Calculated properties

| compound | space group | system | method | remark | result | experiment |
|---|---|---|---|---|---|---|
| GdTa7O19 (gadolinium tantalum oxide) | P-6c2, hexagonal | (0001)-oriented surface | r²SCAN | - | anion-site hydrogen adsorption energy ΔE_ads -0.17 eV | - |
| intermetallic Pd4AgHg3(100) surface | P4/mmm, tetragonal | - | r²SCAN | - | vacuum work function 4.51 eV | - |
| Na7Bi2Nb5O21 | R3 | interstitial Cu | r²SCAN | - | binding energy Eb of one inserted Cu atom -0.73 eV; volume occupied by a single inserted Cu atom 28.6 Å³; change in total magnetic moment of the cell on adding one Cu atom 1 μB | - |
| Sr5Al2Sb6 (strontium aluminum antimonide) | Pbam, orthorhombic | - | r2SCAN+rVV10 | - | volume 32.6 A^3/atom | - |
| Cu15PdGa16Se16S15I | P1, triclinic | - | r2SCANh | - | magnetic moment per atom 0.00 μ_B/atom | - |
| TlMo(PO4)3(10-11) surface | R-3, rhombohedral | - | r²SCAN | may be polar | surface energy 0.86 J/m2 | - |
| Fe2VSi (iron vanadium silicide) | Ama2, orthorhombic | - | r²SCAN | - | shear modulus μ 101 GPa; elastic modulus 250 GPa | - |
| Sb(SO4)F3 | P213 | - | HSE | - | theoretical smallest direct gap 5.43 eV | - |
| In3Al3SiS8 | P4222, tetragonal | - | r2SCAN+rVV10 | - | magnetic moment per atom 0.00 μ_B/atom | - |
| Pb3Hf2O10 | P21/c | - | r²SCAN | - | volume 12.6 A^3/atom | - |
| PdHfTi2S6 (palladium hafnium titanium sulfide) | P312, trigonal | (0001)-oriented surface, slab: large | r²SCAN | - | r2SCAN-calculated fluorine adsorption energy ΔE_F 0.81 eV | - |
| Li4(C2)(CN2) | P4/mmm, tetragonal | (101)-oriented surface | r²SCAN | - | IP 5.02 eV | - |
| GaGeIr2O8 | Immm | - | r²SCAN | - | ρ 8.87 g/cm3; signed distance to the hull of all other phases (positive above) 45 meV/atom; E_coh 4.96 eV/atom; DOS at the Fermi level 0.24 per eV per atom | - |
| Sr2Ga2Ge2O(10-14) surface | P63/mmc, hexagonal | - | r2SCAN+rVV10 | - | surface energy 1.09 J/m2 | - |
| α-vanadyl sulfate | - | - | r2SCAN+U | - | ρ 3.40 g/cm3; signed distance to the hull of all other phases (positive above) 16 meV/atom | density 3.36 g/cm³ (α, powder, X-ray density) |
| CdSb2O6(20-21) surface | P312, trigonal | - | r²SCAN | may be polar | surface energy 1.18 J/m2 | - |